Simulation summary

crystal, symmetry, system, method, remark, result
monoclinic zirconium(IV) oxide, P21/c, "substitutional Ir impurity at the Zr site (Ir_Zr), charge -2, spin 1/2, about C1 symmetry, nucleus: Zr with 7 O at 2.05 to 2.22 Å, 3.58 Å from the atom with the most spin", DD-PBE0 on HSE06 geometries, not checked against measurements; this charge is never the stable one, CQ(⁹¹Zr) -20.2 MHz
hafnium zirconate (HfZrO4), Pc, "Sr–H complex (Sr_Hf–H_i), polar orthorhombic phase, Hf and Zr in alternate (001) planes, charge 0, spin 1/2, about C1 symmetry, nucleus: Zr with 7 O at 2.02 to 2.29 Å, 4.02 Å from the atom with the most spin", HSE06 hybrid DFT, this charge is never the stable one, CQ(⁹¹Zr) 24.9 MHz; asymmetry of the EFG tensor 0.50; local spin population from Voronoi analysis 0.009 electrons; l = 0 projected spin population in the atom's PAW sphere 0.002 electrons; l = 1 component of the spin population in the atom's PAW sphere 0.003 electrons; Nd↑ − Nd↓ in the atom's PAW sphere 0.003 electrons